Compound & Space group & Theory & Result \\
\hline
ScSi$_2$ (scandium disilicide) & No. 141 & WC & D(E) averaged from about 0.2 eV below to about 0.2 eV above E$_F$ 0.396 states/eV per atom \\
Ba4AsP11 & P1 & HSE06 & highest zone-center phonon frequency of the computed cell 477.5 1/cm; mixing energy relative to BaP$_3$ and BaAs$_3$ in the P21/c structure 1.723 meV per atom \\